Simulation summary

chalcopyrite magnesium silicon arsenide, (110)-oriented surface, 6.3 Å slab by r2SCAN => electron affinity (EA) 4.65 eV
B1 zinc monoxide, (110)-oriented surface, 13.8 Å slab by LDA => calculated bandgap energy 0.00 eV; vs expt.: bulk ZnO (hexagonal, P63mc): band gap = 3.3 eV